First-principles data

r2SCAN+rVV10 gives zinc manganese tungsten sulfide (Zn<sub>2</sub>MnWS<sub>6</sub>) in C2, no. 5 a maximum on-site magnetic moment of 4.02 μ_B, a magnetisation μ<sub>0M</sub> of 0.00 T and a min(E<sub>non</sub>-FM) − E<sub>FM</sub> of -24 meV per magnetic atom.

r2SCAN+rVV10 predicts that Zr2PtSb4 in Cmcm has a net spin moment of 0.0 Bohr magnetons per atom.

DFT (r2SCAN) predicts that the (100) face of magnesium scandium oxide (MgSc<sub>2</sub>O<sub>4</sub>) in Fd-3m, no. 227 has a surface energy γ of 1.3 J m⁻².

DFT (r2SCAN) gives OsReCN3 in P21 a mean atomic volume of 9 Å³ per atom.